Simulation summary

AgPb2ClBr4 (space group C2/m), (100) surface, 5.9 Å film
functional: r2SCAN
theoretical E$_{g}$: 2.55 eV

Zr2Cu2Si2AsP (space group P4mm), neutral As vacancy, 32-atom cell
functional: PBEsol
DOS near E$_{F}$ (about ±0.4 eV): 0.234 states/eV per atom

GaAlSe$_{3}$ (space group No. 36)
functional: r²SCAN+D3(BJ)
compression modulus: 38 GPa

ScTaS4 (space group P2/m), sheet, 2 layers
functional: vdW-DF
IP: 6.25 eV

B-type Sc2O3 (space group C2/m), Pb substituting for Sc (site 3 of 3), 1 in 12
functional: r2SCAN
theoretical widest gap in the density of states around E$_{F}$: 1.553 eV
theoretical E$_{gap}$ (HOMO-LUMO): 0.000 eV
experimental value: undoped Sc2O3 (Ia-3): band gap 6.0 eV (approximate)

HfTiSe$_{4}$ (space group No. 10)
functional: N12
remark: doubtful: it includes the strain energy of another functional's geometry
mixing energy relative to HfSe$_{2}$ and TiSe$_{2}$ in the P-3m1 structure: 19.51 meV/atom

SrZn$_{2}$ (space group No. 194)
functional: r2SCAN
cell parameter a: 5.876 Å
lattice parameter c: 8.916 Å
density: 5.441 g/cm³
average nearest-neighbor distance: 2.884 Å
smallest interatomic separation: 2.694 Å

Li2SrSnSe4 (space group I-42m), (100) surface, 10.5 Å film
functional: HSE06
theoretical E$_{g}$: 2.93 eV

Sc$_{2}$Ir$_{5}$P$_{2}$ (space group No. 123)
functional: r2SCAN
DOS near E$_{F}$ (about ±0.4 eV): 0.337 states/eV per atom

Mo$_{2}$V$_{2}$S$_{7}$Se (space group No. 156), Sc dopant on a Mo site (site 1 of 2), 1 out of 6
functional: r²SCAN+D3(BJ)
DOS near E$_{F}$ (about ±0.4 eV): 0.250 states/eV per atom
spin polarization near E$_{F}$: -7.49 %
total spin magnetic moment of the cell: 5.923 μB
max. atomic spin moment m$_{s}$: 1.105 μB

Hg$_{3}$Zn$_{2}$SeTe$_{4}$ (space group No. 44)
functional: Stillinger-Weber (force field)
compression modulus: 48 GPa

SmOBr (space group P4/nmm), (100) surface, 3.9 Å film
functional: PBEsol
theoretical E$_{g}$: 0.00 eV